Calculated properties

formula & space group & functional & modulus of rigidity [GPa] & Young's modulus [GPa] & Poisson's coefficient ν & D_calc [g/cm^3] & bulk modulus (K) [GPa] & Ranganathan–Ostoja-Starzewski anisotropy index & lab value \\
\hline
La2Pt8As & Amm2 & r2SCAN & 58.5 & 158 & 0.35 & 15.2 & 169 & 0.15 & - \\
monoclinic RbFeCl3 & C2/c & r²SCAN+U & 4.2 & 11.8 & 0.39 & 3.13 & 17.5 & 11 & - \\
orthorhombic Zr2NiPd & Amm2 & r2SCAN & 38.6 & 107 & 0.38 & 8.08 & 147 & 3.2 & - \\
triclinic CoInF6 & P-1 & r²SCAN+U & 28.5 & 64.6 & 0.13 & 4.57 & 24.4 & 4.3 & - \\
cubic TmH2 & Fm-3m & r2SCAN & 65.0 & 159 & 0.22 & 8.77 & 95.0 & 0.51 & density 8.61 g/cm³ (fluorite) \\
tetragonal La3YCu4 & P4/mmm & r2SCAN & 24.0 & 63.6 & 0.33 & 6.77 & 60.6 & 0.02 & - \\
rhombohedral BaCaPtAl & R3m & r²SCAN+rVV10 & 5.3 & 14.8 & 0.40 & 5.07 & 23.9 & 7.9 & - \\
rhombohedral MgNiFe4O8 & R3m & r²SCAN+U & 73.7 & 195 & 0.32 & 4.84 & 183 & 0.40 & - \\
tetragonal PrBi2O4Cl & P4/mmm & r2SCAN & 33.1 & 86.1 & 0.30 & 7.72 & 65.4 & 2.9 & - \\
Ag2AuAsTe4 & P2/m & r²SCAN+rVV10 & 22.9 & 59.8 & 0.31 & 8.22 & 49.7 & 1.3 & - \\
tetragonal MgPd2Te & P4/mmm & r2SCAN & 29.1 & 80.2 & 0.38 & 8.59 & 108 & 0.14 & - \\
cubic SrLaB12 & Fm-3m & r2SCAN & 131 & 313 & 0.19 & 4.09 & 168 & 1.1 & - \\
NaBi(SeO4)2 & C2/m & r2SCAN & 17.6 & 43.4 & 0.23 & 4.61 & 23.4 & 1.7 & - \\
rhombohedral MnSiF6 & R-3 & r²SCAN+U & 28.7 & 63.4 & 0.11 & 3.43 & 22.7 & 4.4 & - \\
orthorhombic ScPtCu2 & Pmmn & r2SCAN & 43.6 & 119 & 0.36 & 10.5 & 141 & 0.50 & - \\
monoclinic Sr2DyMoO6 & P2_1/c & r²SCAN+U & 69.4 & 180 & 0.30 & 6.32 & 146 & 0.22 & - \\